{"compound": "MgZnO2", "space_group": "Pmc21", "system": "Ta on Mg's site, an ordered alloy, in the growth that favours it most, with chemical potentials relative to the elements of -3.13 eV for Ta and -2.66 eV for Mg", "method": "r2SCAN with HSE06 band edges", "remark": "the host itself is unstable; the chemical potentials are unsure; an unsure finite-size correction; not checked against measurements", "formation energy E_f of the defect with charge +3 for a Fermi level at the top of the valence band [eV]": -5.95, "ΔHf (EF = E_VBM + Eg/2) [eV]": -0.15}
{"compound": "ordered Ga₀.₅Al₀.₅Sb", "space_group": "P4̄m2, no. 115", "system": "Znᵢ defect, an ordered alloy, in the growth that favours it most, with chemical potentials relative to the elements of 0 eV for Zn", "method": "r2SCAN+rVV10 with HSE06 band edges", "remark": "a lower state may be missing; not checked against measurements", "formation energy E_f of the defect with charge +2 for a Fermi level at the top of the valence band [eV]": 1.19, "formation energy E_f of the defect with charge 0 for a Fermi level at the top of the valence band [eV]": 1.75}
{"compound": "ferroelectric LiTaO₃", "system": "Ba(Li) defect, in the growth that favours it most, with chemical potentials relative to the elements of -2.61 eV for Ba and -1.27 eV for Li", "method": "r2SCAN with HSE06 band edges", "remark": "not converged with the cell's size; not checked against measurements", "formation energy E_f of the defect with charge +1 for a Fermi level at the top of the valence band [eV]": -1.23, "ΔHf (EF = E_VBM + Eg/2) [eV]": 1.48}
{"compound": "ordered Ga₀.₇₅Al₀.₂₅P", "space_group": "P4̄3m, no. 215", "system": "Zr(Al) defect, an ordered alloy, in the growth that favours it most, with chemical potentials relative to the elements of -2.99 eV for Zr and -1.35 eV for Al", "method": "r2SCAN with HSE06 band edges", "remark": "not checked against measurements", "formation energy E_f of the defect with charge +1 for a Fermi level at the top of the valence band [eV]": 1.50, "formation energy E_f of the defect with charge 0 for a Fermi level at the top of the valence band [eV]": 2.96, "formation energy E_f of the defect with charge -1 for a Fermi level at the top of the valence band [eV]": 5.00, "formation energy E_f of the defect with charge -3 for a Fermi level at the top of the valence band [eV]": 10.52, "ΔHf (EF = E_VBM + Eg/2) [eV]": 2.64}
{"compound": "HfZrO4", "space_group": "P-1", "system": "interstitial Ti, an ordered alloy, in the growth that favours it most, with chemical potentials relative to the elements of -0.28 eV for Ti", "method": "r2SCAN with HSE06 band edges", "remark": "a lower state may be missing; not checked against measurements", "formation energy E_f of the defect with charge -1 for a Fermi level at the top of the valence band [eV]": 8.07, "formation energy E_f of the defect with charge -2 for a Fermi level at the top of the valence band [eV]": 13.21}
{"compound": "MgZn7Se8", "space_group": "F-43m", "system": "B on Se's site, an ordered alloy, on the 16e site with 4 Zn neighbours at a mean 2.47 Å, with the pure elements as reservoirs", "method": "HSE06", "remark": "not checked against measurements", "formation energy E_f of the defect with charge -2 for a Fermi level at the top of the valence band [eV]": 9.47}
{"compound": "alpha-Sb₂Te₃", "system": "Arᵢ defect, in the growth that favours it most, with chemical potentials relative to the elements of 0 eV for Ar", "method": "r2SCAN+rVV10 with HSE06 band edges", "remark": "an unsure finite-size correction; a lower state may be missing; not converged with the cell's size; the defect may not keep this charge in a larger cell; not checked against measurements", "formation energy E_f of the defect with charge +1 for a Fermi level at the top of the valence band [eV]": 3.05}
{"compound": "B-Ta₂O₅", "system": "B(O) defect, on the 8f site with 2 Ta neighbours at a mean 1.92 Å, in the growth that favours it most, with chemical potentials relative to the elements of -0.82 eV for B and -3.95 eV for O", "method": "r2SCAN with HSE06 band edges", "remark": "not checked against measurements", "formation energy E_f of the defect with charge +4 for a Fermi level at the top of the valence band [eV]": -10.44, "formation energy E_f of the defect with charge +3 for a Fermi level at the top of the valence band [eV]": -7.56, "formation energy E_f of the defect with charge +2 for a Fermi level at the top of the valence band [eV]": -2.93, "formation energy E_f of the defect with charge +1 for a Fermi level at the top of the valence band [eV]": 0.48, "formation energy E_f of the defect with charge 0 for a Fermi level at the top of the valence band [eV]": 4.45, "formation energy E_f of the defect with charge -1 for a Fermi level at the top of the valence band [eV]": 8.54}